Relaxed structures from a DFT study of a Si dangling bond (backed by one Ge, one O and one Si) near the interface of HfO2/SiO2 on Si0.5Ge0.5(001) strained to Si

They can include metastable forms and reference structures, such as a clean host or a free molecule. Learned potentials proposed many of the starting structures, and made any amorphous part.

A reaction's end (Ge40H5Hf33O130Si82, charge -1), relaxed in r2SCAN:
290
Lattice="10.8885 0 0 0 10.8885 0 1.0953 -0.3708 38.3968" pbc="T T T"
Si 3.996 3.671 0.135
O 8.381 8.019 0.072
Si 9.483 9.213 0.189
Si 1.994 7.011 0.282
Si 7.492 1.757 0.434
Si 9.167 3.514 0.446
Si 7.249 6.893 0.376
Si 4.051 9.423 0.388
Si 3 5.331 1.544
Si 0.245 8.066 1.494
Ge 0.159 2.545 1.556
Si 5.647 2.653 1.574
Ge 5.635 8.125 1.574
Si 8.456 10.851 1.585
Si 2.881 0.098 1.67
Si 8.349 5.311 1.689
Ge 1.556 3.999 2.935
Si 4.346 1.277 3.03
Ge 4.326 6.688 3.008
Si 9.804 6.698 2.951
Ge 1.615 9.435 2.955
Ge 7.048 9.493 2.988
Ge 9.789 1.218 3.096
Ge 6.96 3.996 3.074
Si 2.965 2.653 4.341
Si 8.435 8.073 4.324
Si 8.403 2.636 4.418
Si 0.215 5.35 4.384
Si 2.963 8.085 4.378
Si 5.665 10.812 4.424
Ge 5.66 5.382 4.509
Ge 0.279 10.743 4.475
Ge 1.641 1.319 5.821
Ge 7.058 1.263 5.806
Ge 4.223 4.002 5.835
Si 9.755 4.003 5.798
Ge 1.61 6.707 5.765
Ge 7.093 6.784 5.835
Si 4.309 9.439 5.796
Ge 9.714 9.411 5.825
Si 8.415 -0.065 7.221
Si 0.207 2.648 7.205
Ge 5.663 2.644 7.2
Si 2.942 5.409 7.233
Si 8.428 5.361 7.205
Ge 0.233 8.053 7.215
Si 5.656 8.107 7.217
Si 2.983 10.811 7.202
Ge 4.303 1.294 8.641
Si 9.749 1.285 8.603
Ge 1.59 4.024 8.599
Ge 7.035 4.029 8.618
Si 4.313 6.735 8.611
Ge 1.604 9.466 8.612
Ge 7.059 9.46 8.61
Ge 9.733 6.72 8.658
Si 8.384 2.624 9.99
Si 2.988 2.725 10.012
Si 5.639 5.374 10.013
Si 2.987 8.101 9.995
Si 11.054 10.79 9.986
Ge 5.714 -0.049 10.053
Ge 11.118 5.362 10.075
Si 8.402 8.121 10.051
Ge 1.593 1.291 11.26
Ge 9.66 3.998 11.427
Ge 7.012 6.735 11.407
Ge 1.628 6.785 11.44
Ge 4.335 9.452 11.427
Ge 7.073 1.322 11.515
Si 4.338 4.043 11.465
Si 9.727 9.471 11.462
Si 2.968 0.02 12.676
Ge 11.084 2.57 12.717
Si 3.014 5.446 12.832
Si 8.342 5.401 12.837
Si 11.099 8.123 12.823
Si 8.378 -0.114 12.927
Si 5.664 2.681 12.898
Ge 5.705 8.108 12.917
Ge 1.585 4.012 14.024
Ge 1.651 9.548 14.067
Si 4.285 1.255 14.184
Si 9.732 6.759 14.181
Ge 9.777 1.23 14.275
Ge 7 4.065 14.335
Ge 4.239 6.825 14.387
Ge 7.065 9.461 14.481
Si 2.673 2.458 15.385
Si 10.939 5.162 15.363
Si 0.58 0.141 15.534
Si 8.74 2.927 15.51
Si 5.096 10.377 15.537
Si 3.303 8.737 15.558
Si 5.875 5.727 15.66
Si 8.292 7.781 15.771
O 1.605 1.348 15.944
O 9.859 4.05 15.977
O 7.095 6.722 16.105
H 0.806 5.809 16.459
O 3.12 3.266 16.729
H 5.346 -0.042 16.932
O 8.203 2.175 16.859
O 2.543 8.65 17.046
O 11.243 10.233 16.954
O 5.133 5.398 17.074
O 8.984 8.041 17.25
Si 1.333 9.335 17.904
O 6.536 3.575 18.244
Si 2.639 3.338 18.272
O 10.071 5.877 18.327
Si 7.901 2.715 18.351
O 1.118 3.947 18.396
Si 5.344 4.641 18.471
Si 9.837 7.47 18.516
O 11.281 8.199 18.571
O 9.282 3.437 18.846
O 2.714 1.854 18.888
O 3.865 4.165 18.972
Si 10.557 4.465 18.977
O 1.995 10.222 19.087
O 7.462 1.509 19.308
O 5.951 5.586 19.638
Si 2.1 0.747 19.874
O 9.045 7.739 19.94
O 0.601 1.288 20.228
O 6.69 10.087 20.325
O 10.783 4.73 20.548
Si 7.558 0.56 20.595
O 9.156 0.28 20.77
Si 6.414 5.211 21.145
O 2.964 0.605 21.226
Si 10.416 1.058 21.388
O 7.863 4.558 21.404
Si 9.237 8.013 21.532
Hf 6.023 8.826 21.663
O 5.316 4.179 21.785
O 6.413 6.689 21.837
O 10.407 8.979 21.89
O 7.109 1.231 21.986
O 3.285 5.789 21.993
O 10.057 2.444 22.227
Hf 9.754 4.493 22.15
O 4.161 8.266 22.175
O 9.362 6.607 22.394
O 7.901 8.594 22.367
O 2.878 3.175 22.506
Si 3.917 4.397 22.53
O 1.57 7.718 22.487
O 11.06 0.306 22.674
Si 3.041 7.22 22.692
O 5.412 10.316 22.915
Hf 3.177 1.069 23.135
Hf 0.715 9.265 23.449
O 11.319 4.848 23.469
O 2.606 9.983 23.623
Hf 7.621 6.679 23.652
Hf 6.604 0.888 23.875
O 4.934 2.004 23.914
O 1.61 1.847 24.064
O 6.497 5.059 24.139
O 3.864 4.641 24.184
Hf 10.457 1.573 24.294
O 8.432 2.023 24.333
O 8.888 4.908 24.273
O 5.909 7.672 24.336
O 3.382 7.254 24.367
Hf 1.867 3.864 24.504
Hf 4.46 9.24 24.465
O 11.488 7.872 24.99
Hf 10.457 6.077 25.056
O 8.759 7.505 25.102
O 10.653 10.635 25.064
O 6.239 10.194 25.232
Hf 7.527 3.653 25.331
Hf 5.067 5.977 25.301
O 3.738 0.385 25.376
O 11.022 3.114 25.583
O 1.407 5.525 25.789
O 6.607 1.721 25.877
Hf 4.569 2.252 26.05
O 2.741 3.052 26.227
O 5.614 4.064 26.244
Hf 2.181 7.362 26.342
O 3.74 8.82 26.362
O 6.717 6.337 26.632
O 3.787 6.073 26.826
O 8.616 9.825 26.848
O 9.815 6.054 26.924
Hf 6.834 -0.188 27.099
Hf 8.322 7.645 27.103
Hf 10.539 10.463 27.122
O 1.472 0.819 27.161
O 8.021 3.821 27.217
O 1.309 9.17 27.196
Hf 3.036 10.523 27.235
O 9.94 1.498 27.36
Hf 0.962 2.761 27.492
O 4.715 0.938 27.671
O 6.508 8.873 27.888
Hf 6.534 4.978 28.205
O 10.002 8.014 28.328
O 1.973 6.957 28.395
O 7.289 1.196 28.52
O 10.415 3.974 28.504
O 2.263 3.848 28.639
Hf 8.901 2.561 28.701
O 4.927 3.731 28.756
Hf 3.407 5.521 28.819
O 8.047 6.243 28.845
Hf 9.98 5.916 29.07
O 5.248 6.447 29.166
O 2.792 9.792 29.201
O 10.642 10.39 29.198
Hf 0.859 8.571 29.312
Hf 5.618 1.949 29.529
O 0.946 1.925 29.642
O 7.319 3.541 29.711
Hf 5.769 8.388 29.718
O 5.434 10.557 29.989
O 3.745 1.579 30.201
O 11.089 7.001 30.43
Hf 2.366 3.03 30.525
O 9.311 1.964 30.589
O 2.931 5.166 30.701
O 7.386 8.236 30.684
Hf 10.919 0.555 30.905
Hf 3.633 10.442 30.858
O 9.54 4.773 30.985
O 4.409 8.545 31.216
O 0.924 9.424 31.216
O 5.848 2.606 31.539
Hf 7.931 3.324 31.721
O 1.957 0.932 31.904
O 1.034 3.762 31.935
Si 10.561 4.595 32.217
Si 7.71 8.453 32.254
O 3.488 3.438 32.407
O 7.079 5.017 32.387
O 9.173 7.896 32.519
Hf 11.165 7.946 32.49
O 9.884 0.143 32.571
O 2.387 7.281 32.582
O 7.465 10.007 32.594
Si 4.839 2.673 32.828
Hf 2.503 5.251 32.784
O 7.797 1.746 32.894
O 11.226 5.879 32.925
O 3.194 9.91 33.026
O 4.28 1.167 33.141
O 6.494 7.66 33.076
Si 8.408 0.297 33.213
O 4.713 6.016 33.247
Si 2.751 0.56 33.311
O 9.665 3.687 33.267
Hf 4.044 8.023 33.298
Si 6.361 6.006 33.413
O 5.496 3.38 34.139
O 11.172 8.77 34.284
O 1.923 0.91 34.609
O 2.459 5.272 34.732
O 8.277 0.109 34.829
O 7.135 5.92 34.842
Si 9.936 3.524 34.937
O 11.496 3.072 35.122
O 3.403 7.685 35.142
O 8.789 2.555 35.492
O 3.507 2.658 35.503
O 9.596 4.992 35.485
Si 1.928 2.19 35.648
O 9.227 7.529 35.585
Si 5.132 2.837 35.669
Si 10.739 8.17 35.72
Si 7.82 1.285 35.844
O 6.208 1.593 35.764
Si 8.457 6.115 35.788
Si 2.442 6.509 35.775
O 11.805 6.993 36.029
O 5.47 3.772 36.962
O 10.827 9.21 36.988
O 1.691 1.809 37.158
O 2.883 5.933 37.22
O 8.163 0.826 37.338
O 7.901 5.95 37.298
H 10.594 3.594 37.473
H 5.749 9.608 37.538
H 2.774 -0.18 37.591
O 4.049 2.087 38.21
O 4.056 7.906 38.322
Si 2.714 1.094 38.386

A reaction's end (Ge40H5Hf33O130Si82, charge -1), relaxed in r2SCAN:
290
Lattice="10.8885 0 0 0 10.8885 0 1.0953 -0.3708 38.3968" pbc="T T T"
O 8.321 8.088 0.06
Si 4.025 3.843 0.177
Si 1.993 7.064 0.242
Si 9.459 9.243 0.167
Si 1.619 1.68 0.278
Si 7.483 1.79 0.448
Si 7.178 6.971 0.384
Si 9.116 3.595 0.458
Si 2.923 -0.004 1.397
Si 0.217 8.092 1.453
Ge 5.526 8.278 1.464
Si 8.464 0.017 1.588
Si 5.636 2.723 1.555
Si 3.033 5.487 1.585
Ge 0.085 2.759 1.671
Si 8.298 5.397 1.689
Si 4.225 1.333 2.882
Si 9.762 6.773 2.94
Ge 1.58 9.525 2.852
Ge 6.99 9.554 2.928
Ge 1.554 4.177 2.97
Ge 4.348 6.844 3.014
Ge 9.752 1.297 3.112
Ge 6.925 4.067 3.071
Si 5.576 0.001 4.327
Si 2.918 2.718 4.29
Si 2.926 8.205 4.337
Si 8.379 8.154 4.291
Si 8.356 2.712 4.421
Si 0.171 5.469 4.406
Ge 0.268 10.807 4.435
Ge 5.625 5.465 4.495
Ge 1.575 6.832 5.75
Ge 6.969 1.331 5.753
Ge 1.611 1.39 5.793
Ge 4.183 4.067 5.796
Si 9.72 4.079 5.79
Ge 7.064 6.854 5.821
Si 4.269 9.532 5.768
Ge 9.676 9.486 5.784
Si 2.951 0.003 7.186
Si 8.351 0.006 7.167
Ge 5.614 2.716 7.18
Si 11.059 2.712 7.182
Si 8.394 5.435 7.196
Si 2.9 5.486 7.19
Ge 11.074 8.145 7.207
Si 5.614 8.18 7.185
Si 9.694 1.348 8.564
Ge 4.266 1.365 8.631
Ge 1.554 4.097 8.568
Ge 6.996 4.095 8.597
Si 4.272 6.802 8.58
Ge 9.699 6.792 8.646
Ge 1.567 9.545 8.598
Ge 7.02 9.526 8.581
Ge 5.677 0.01 10.035
Si 11.003 -0.029 9.962
Si 8.344 2.687 9.969
Si 2.946 2.796 9.991
Si 5.596 5.44 9.99
Si 2.947 8.163 9.974
Si 8.359 8.187 10.031
Ge 11.083 5.424 10.056
Ge 1.546 1.36 11.236
Si 4.299 4.107 11.447
Ge 9.624 4.057 11.409
Ge 1.592 6.843 11.425
Ge 6.972 6.796 11.388
Ge 4.299 9.506 11.412
Si 9.686 9.532 11.444
Ge 7.036 1.379 11.497
Si 2.923 0.077 12.647
Ge 11.047 2.63 12.708
Si 2.975 5.502 12.822
Si 8.303 5.457 12.817
Si 11.058 8.179 12.804
Si 8.339 -0.058 12.915
Si 5.624 2.737 12.876
Ge 5.667 8.16 12.909
Ge 1.552 4.065 14.02
Ge 1.616 9.6 14.045
Si 4.244 1.306 14.157
Si 9.694 6.811 14.166
Ge 9.745 1.279 14.262
Ge 6.966 4.113 14.315
Ge 4.207 6.867 14.382
Ge 7.031 9.513 14.475
Si 2.64 2.501 15.375
Si 10.897 5.212 15.352
Si 0.545 0.184 15.522
Si 8.702 2.972 15.498
Si 3.267 8.782 15.535
Si 5.055 10.43 15.517
Si 5.845 5.763 15.656
Si 8.259 7.824 15.768
O 1.569 1.392 15.934
O 9.816 4.1 15.965
O 7.056 6.769 16.092
H 0.756 5.861 16.452
O 3.1 3.289 16.728
O 8.166 2.213 16.844
H 5.29 0.023 16.911
O 11.211 10.271 16.942
O 2.503 8.681 17.019
O 5.134 5.407 17.079
O 8.952 8.056 17.255
Si 1.3 9.365 17.886
Si 2.616 3.358 18.27
O 6.496 3.555 18.277
O 10.055 5.896 18.34
Si 7.879 2.718 18.351
O 1.093 3.961 18.387
Si 5.325 4.648 18.479
Si 9.812 7.488 18.517
O 11.249 8.232 18.559
O 9.257 3.453 18.836
O 2.696 1.878 18.895
O 3.837 4.192 18.971
Si 10.534 4.476 18.977
O 1.978 10.242 19.067
O 7.48 1.49 19.3
O 5.941 5.586 19.649
Si 2.09 0.757 19.871
O 9.027 7.745 19.949
O 0.592 1.288 20.238
O 6.69 10.073 20.325
Si 7.557 0.547 20.595
O 10.766 4.717 20.551
O 9.153 0.259 20.785
O 2.959 0.594 21.219
Si 6.412 5.191 21.15
Si 10.413 1.039 21.4
O 7.859 4.534 21.406
Si 9.227 7.995 21.545
Hf 6.026 8.803 21.658
O 5.315 4.155 21.787
O 6.414 6.664 21.853
O 10.402 8.951 21.909
O 7.099 1.217 21.984
O 3.285 5.761 22.001
O 10.054 2.422 22.244
Hf 9.75 4.47 22.159
O 4.171 8.236 22.204
O 9.349 6.583 22.399
O 7.893 8.576 22.384
O 2.878 3.149 22.514
Si 3.917 4.37 22.537
O 1.576 7.694 22.49
O 11.062 0.281 22.679
Si 3.043 7.19 22.705
O 5.418 10.283 22.918
Hf 3.175 1.039 23.134
O 11.32 4.819 23.48
Hf 0.717 9.235 23.459
O 2.608 9.957 23.624
Hf 7.617 6.647 23.669
Hf 6.605 0.856 23.877
O 4.931 1.966 23.923
O 1.612 1.815 24.071
O 3.866 4.611 24.191
O 6.501 5.02 24.152
Hf 10.459 1.542 24.304
O 8.434 1.987 24.343
O 8.889 4.873 24.283
O 3.379 7.218 24.379
O 5.911 7.63 24.369
Hf 1.871 3.831 24.513
Hf 4.464 9.204 24.468
O 11.49 7.831 24.996
Hf 10.458 6.035 25.075
O 8.762 7.46 25.123
O 10.659 10.601 25.071
O 6.246 10.156 25.233
Hf 7.529 3.614 25.347
Hf 5.071 5.934 25.319
O 3.742 0.341 25.389
O 11.025 3.079 25.595
O 1.41 5.485 25.802
O 6.609 1.679 25.883
Hf 4.571 2.203 26.064
O 2.745 3.011 26.233
O 5.615 4.019 26.257
Hf 2.185 7.322 26.349
O 3.744 8.778 26.368
O 6.728 6.279 26.654
O 3.789 6.031 26.839
O 9.819 6.001 26.946
O 8.626 9.775 26.86
Hf 6.84 -0.241 27.103
Hf 8.326 7.593 27.124
Hf 10.546 10.422 27.13
O 1.481 0.777 27.175
O 8.024 3.765 27.236
O 1.308 9.122 27.204
Hf 3.044 10.476 27.247
O 9.948 1.456 27.365
Hf 0.966 2.716 27.502
O 4.722 0.885 27.683
O 6.52 8.819 27.897
Hf 6.539 4.921 28.227
O 1.978 6.911 28.405
O 9.999 7.952 28.356
O 7.295 1.141 28.526
O 10.417 3.921 28.533
O 2.271 3.796 28.648
Hf 8.905 2.501 28.716
O 4.937 3.669 28.776
Hf 3.408 5.474 28.829
O 8.049 6.182 28.879
Hf 9.981 5.858 29.096
O 5.253 6.391 29.18
O 2.797 9.731 29.207
O 10.647 10.339 29.206
Hf 0.859 8.515 29.321
Hf 5.629 1.887 29.548
O 0.949 1.874 29.663
O 7.33 3.481 29.736
Hf 5.788 8.331 29.733
O 5.444 10.496 29.995
O 3.755 1.517 30.215
O 11.1 6.936 30.443
Hf 2.379 2.975 30.535
O 9.311 1.891 30.602
O 2.934 5.113 30.707
O 7.403 8.195 30.705
Hf 10.926 0.495 30.92
Hf 3.64 10.374 30.862
O 9.562 4.68 31.063
O 4.43 8.483 31.227
O 0.93 9.365 31.222
O 5.871 2.519 31.567
Hf 7.954 3.257 31.739
O 1.967 0.869 31.911
O 1.075 3.696 31.975
Si 10.598 4.511 32.287
Si 7.733 8.4 32.276
O 3.522 3.384 32.397
O 7.09 4.936 32.412
O 9.197 7.839 32.529
Hf 11.189 7.877 32.498
O 9.903 0.096 32.6
O 2.418 7.22 32.589
O 7.489 9.951 32.63
Si 4.85 2.604 32.847
Hf 2.541 5.193 32.799
O 7.824 1.701 32.936
O 11.259 5.82 32.95
O 3.203 9.843 33.018
O 6.522 7.593 33.093
O 4.276 1.11 33.178
Si 8.429 0.246 33.25
Si 2.756 0.487 33.314
O 4.738 5.953 33.27
Hf 4.067 7.965 33.323
O 9.771 3.589 33.374
Si 6.389 5.941 33.435
O 5.454 3.314 34.18
O 11.203 8.719 34.281
O 1.903 0.817 34.602
O 2.449 5.177 34.749
O 7.188 5.837 34.848
O 8.283 0.065 34.866
Si 9.988 3.437 35.051
O 3.409 7.583 35.143
O 11.514 2.893 35.391
O 3.497 2.537 35.634
O 8.786 2.509 35.554
O 9.646 4.92 35.569
O 9.259 7.466 35.572
Si 5.125 2.788 35.716
Si 10.759 8.126 35.717
O 6.211 1.561 35.827
Si 1.964 1.962 35.77
Si 8.493 6.056 35.815
Si 2.44 6.421 35.788
H 3.614 10.31 35.763
Si 7.82 1.234 35.888
O 11.817 6.947 36.04
H 4.303 10.28 36.057
O 5.459 3.784 36.96
O 10.838 9.195 36.961
O 1.883 1.249 37.215
O 2.864 5.856 37.244
O 7.902 5.946 37.314
O 8.178 0.786 37.379
H 10.658 3.634 37.508
O 4.001 7.947 38.181
Si 5.239 9.112 38.247
O 3.931 2.366 38.393

A reaction's end (Ge40H5Hf33O130Si82, charge -1), relaxed in r2SCAN:
290
Lattice="10.8885 0 0 0 10.8885 0 1.0953 -0.3708 38.3968" pbc="T T T"
O 2.789 2.802 0.013
O 8.336 8.133 0.079
Si 9.441 9.304 0.133
Si 4.005 3.885 0.184
Si 1.529 1.807 0.305
Si 1.958 7.106 0.269
Si 3.967 9.523 0.328
Si 7.466 1.876 0.453
Si 9.006 3.763 0.469
Si 0.154 8.13 1.454
Si 8.446 0.087 1.572
Si 2.731 0.162 1.552
Si 5.602 2.774 1.568
Si 3.008 5.533 1.6
Si 8.054 5.613 1.558
Ge 5.527 8.28 1.61
Ge 10.872 2.897 1.658
Si 4.198 1.423 2.938
Si 9.641 6.795 2.886
Ge 1.477 9.539 2.915
Ge 1.503 4.244 2.981
Ge 6.918 4.157 3.037
Ge 6.983 9.652 2.963
Ge 9.719 1.372 3.104
Ge 4.275 6.871 3.086
Si 2.864 2.794 4.321
Si 8.347 8.205 4.294
Si 5.542 0.066 4.36
Si 8.309 2.777 4.41
Si 10.98 5.542 4.383
Si 2.865 8.253 4.386
Ge 0.199 -0.011 4.465
Ge 5.604 5.492 4.513
Ge 1.567 1.446 5.813
Ge 6.932 1.408 5.769
Ge 4.138 4.132 5.821
Si 9.676 4.135 5.786
Ge 1.494 6.879 5.764
Ge 7.022 6.913 5.826
Ge 9.615 9.543 5.802
Si 4.228 9.588 5.787
Si 2.91 0.059 7.201
Si 8.299 0.067 7.182
Ge 5.569 2.778 7.2
Si 11.01 2.772 7.189
Si 2.842 5.547 7.201
Si 8.353 5.489 7.199
Si 5.572 8.231 7.198
Ge 11.018 8.207 7.224
Ge 4.228 1.417 8.645
Si 9.653 1.402 8.573
Ge 1.511 4.147 8.579
Ge 6.958 4.154 8.609
Si 4.227 6.853 8.588
Ge 1.526 9.597 8.61
Ge 6.978 9.577 8.593
Ge 9.653 6.842 8.658
Si 10.963 0.024 9.97
Ge 5.638 0.059 10.047
Si 8.304 2.738 9.977
Si 2.906 2.847 10
Si 5.555 5.494 10
Si 2.907 8.213 9.983
Si 8.317 8.238 10.042
Ge 11.042 5.475 10.065
Ge 1.51 1.408 11.243
Ge 9.59 4.103 11.416
Ge 6.934 6.846 11.397
Ge 1.556 6.89 11.434
Ge 4.263 9.55 11.42
Ge 7.002 1.426 11.505
Si 4.263 4.154 11.454
Si 9.65 9.581 11.451
Si 2.887 0.122 12.65
Ge 11.015 2.678 12.715
Si 2.941 5.547 12.829
Si 8.268 5.502 12.82
Si 11.023 8.227 12.81
Si 8.306 -0.012 12.923
Si 5.589 2.783 12.881
Ge 5.635 8.207 12.921
Ge 1.524 4.107 14.029
Ge 1.587 9.642 14.05
Si 4.214 1.344 14.157
Si 9.662 6.853 14.167
Ge 9.72 1.32 14.267
Ge 6.939 4.153 14.317
Ge 4.181 6.904 14.389
Ge 7.004 9.557 14.488
Si 2.616 2.539 15.377
Si 10.868 5.256 15.354
Si 0.521 0.225 15.531
Si 8.677 3.013 15.498
Si 3.242 8.818 15.531
Si 5.024 10.472 15.522
Si 5.822 5.798 15.661
Si 8.234 7.862 15.774
O 1.542 1.436 15.942
O 9.786 4.144 15.967
O 7.027 6.813 16.097
H 0.726 5.91 16.452
O 3.097 3.319 16.727
O 8.144 2.246 16.84
H 5.252 0.068 16.916
O 11.191 10.307 16.95
O 2.477 8.705 17.012
O 5.126 5.426 17.086
O 8.935 8.077 17.26
Si 1.282 9.393 17.885
Si 2.612 3.381 18.269
O 6.483 3.567 18.297
O 10.049 5.916 18.342
Si 7.871 2.737 18.353
O 1.087 3.979 18.376
Si 5.318 4.668 18.486
Si 9.801 7.508 18.517
O 11.232 8.259 18.559
O 9.252 3.472 18.831
O 2.701 1.899 18.89
O 3.828 4.217 18.977
Si 10.53 4.493 18.971
O 1.976 10.262 19.062
O 7.49 1.498 19.295
O 5.943 5.608 19.651
Si 2.101 0.775 19.865
O 9.019 7.756 19.953
O 0.606 1.309 20.241
O 6.711 10.074 20.317
O 10.775 4.726 20.544
Si 7.574 0.551 20.586
O 9.171 0.265 20.772
Si 6.431 5.197 21.144
O 2.978 0.601 21.207
Si 10.427 1.044 21.397
O 7.879 4.537 21.39
Si 9.24 7.999 21.546
Hf 6.05 8.803 21.648
O 5.339 4.155 21.777
O 6.441 6.667 21.854
O 10.423 8.948 21.901
O 7.12 1.217 21.978
O 3.308 5.759 21.992
O 10.069 2.424 22.245
Hf 9.766 4.47 22.154
O 4.197 8.232 22.204
O 9.366 6.585 22.396
O 7.911 8.584 22.39
O 2.903 3.145 22.506
Si 3.941 4.368 22.528
O 1.601 7.693 22.48
O 11.073 0.278 22.673
Si 3.066 7.186 22.698
O 5.436 10.283 22.907
Hf 3.204 1.033 23.123
O 11.345 4.814 23.47
Hf 0.74 9.232 23.451
O 2.631 9.955 23.613
Hf 7.639 6.644 23.669
Hf 6.63 0.85 23.869
O 4.957 1.962 23.919
O 1.639 1.806 24.058
O 6.525 5.011 24.14
O 3.891 4.607 24.182
Hf 10.485 1.533 24.303
O 8.46 1.977 24.338
O 8.914 4.868 24.275
O 3.402 7.212 24.372
O 5.934 7.621 24.371
Hf 1.897 3.823 24.5
Hf 4.488 9.197 24.459
O 11.52 7.825 24.986
Hf 10.488 6.03 25.062
O 8.795 7.456 25.115
O 10.692 10.59 25.065
O 6.279 10.144 25.217
Hf 7.556 3.607 25.337
Hf 5.098 5.923 25.312
O 3.775 0.328 25.382
O 11.058 3.072 25.587
O 1.44 5.477 25.79
O 6.636 1.667 25.876
Hf 4.6 2.191 26.059
O 2.774 3.002 26.221
O 5.644 4.007 26.249
Hf 2.215 7.311 26.338
O 3.776 8.767 26.36
O 6.767 6.257 26.64
O 3.819 6.02 26.832
O 8.658 9.765 26.85
O 9.851 5.988 26.933
Hf 6.87 -0.257 27.088
Hf 8.359 7.58 27.113
Hf 10.579 10.405 27.123
O 1.516 0.764 27.166
O 8.06 3.749 27.223
O 1.341 9.109 27.195
Hf 3.076 10.462 27.24
O 9.986 1.441 27.348
Hf 1.004 2.704 27.489
O 4.756 0.868 27.676
O 6.556 8.796 27.874
Hf 6.574 4.901 28.216
O 10.032 7.943 28.343
O 2.013 6.9 28.397
O 7.334 1.121 28.512
O 10.455 3.901 28.512
O 2.308 3.789 28.638
Hf 8.942 2.483 28.699
O 4.971 3.644 28.766
Hf 3.441 5.469 28.825
O 8.082 6.167 28.867
Hf 10.016 5.84 29.079
O 5.296 6.368 29.165
O 2.824 9.717 29.198
O 10.685 10.328 29.201
Hf 0.892 8.501 29.311
Hf 5.671 1.87 29.535
O 1.003 1.853 29.663
O 7.366 3.454 29.72
Hf 5.845 8.308 29.716
O 5.49 10.464 29.978
O 3.802 1.485 30.212
O 11.138 6.916 30.425
Hf 2.439 2.957 30.517
O 9.352 1.867 30.584
O 2.99 5.098 30.707
O 7.463 8.198 30.689
Hf 3.688 10.344 30.846
Hf 10.973 0.478 30.92
O 9.607 4.662 31.016
O 4.467 8.441 31.188
O 0.963 9.34 31.217
O 5.907 2.504 31.556
Hf 8.001 3.218 31.721
O 2.018 0.83 31.926
O 1.128 3.666 31.941
Si 10.645 4.475 32.233
Si 7.786 8.372 32.265
O 3.558 3.354 32.394
O 7.14 4.906 32.366
O 9.243 7.798 32.517
Hf 11.236 7.842 32.484
O 9.94 0.094 32.6
O 2.464 7.188 32.586
O 7.54 9.914 32.653
Si 4.895 2.587 32.843
Hf 2.578 5.161 32.8
O 7.836 1.665 32.921
O 11.303 5.775 32.919
O 3.299 9.81 32.997
O 6.562 7.558 33.058
O 4.335 1.092 33.191
Si 8.467 0.226 33.255
Si 2.826 0.442 33.314
O 9.819 3.498 33.278
O 4.795 5.912 33.255
Hf 4.138 7.92 33.282
Si 6.449 5.903 33.404
O 5.486 3.316 34.173
O 11.249 8.719 34.248
O 2.01 0.708 34.641
O 2.51 5.204 34.754
O 7.283 5.797 34.792
O 8.322 0.072 34.876
Si 10.06 3.384 34.961
O 3.504 7.606 35.127
O 11.572 2.818 35.305
O 9.81 4.909 35.371
O 8.825 2.527 35.51
O 9.342 7.425 35.537
O 3.533 2.508 35.628
Si 2.009 1.909 35.75
Si 5.154 2.795 35.711
Si 8.624 5.978 35.726
Si 10.811 8.141 35.694
O 6.245 1.573 35.82
Si 2.518 6.461 35.78
Si 7.859 1.26 35.877
O 11.907 7.006 36.041
O 10.843 9.231 36.922
O 5.455 3.791 36.962
O 1.881 1.256 37.217
O 8.177 5.67 37.241
O 2.934 5.916 37.248
H 7.294 7.81 37.339
O 8.197 0.845 37.38
H 10.589 3.667 37.49
H 5.682 9.746 37.509
O 3.973 8.016 38.233
Si 8.021 6.923 38.349
